First-principles data

HCl adsorbed on α-cristobalite SiO2(101) with 4.9 Si-H per nm² (coverage 0.61 per nm², intact) was studied in CCSD(T)-corrected RPA+rSE//r2SCAN+rVV10 (remark: not checked against measurements), where its ΔE_ads (negative means binding) equals -0.22 eV.